Computed values

Task: estimate the optB88-vdW//r2SCAN+rVV10 result for the reaction [C6H13S]* + Ru(EtCp)2 → EtCp* + [C6H13S]Ru(EtCp) (Ru(EtCp)2 = bis(ethylcyclopentadienyl)ruthenium) at a full inhibitor layer of hexanethiol (bound by HexSH → C6H13S* + ½ H2; 6.1 per nm²) on clean Cu(111) (surface cell area 1.48 nm²) (remark: not checked against measurements; a structure isn't fully relaxed; an inhibitor lifts off the surface, over an unknown barrier; from a constrained structure, not a true saddle; its electronic state is in doubt).
Answer: ETS relative to the separated reactants 6.00 eV and activation barrier from the adsorbed state 6.58 eV

Q: What does ωB97M-V//ωB97X-D3(BJ) give for the gas-phase dissociative electron attachment e⁻ + Si(OH)3(OMe) → Si(OH)3⁻ + OCH3 (remark: not checked against measurements)?
A: The thermochemical threshold at 0 K is 3.88 eV.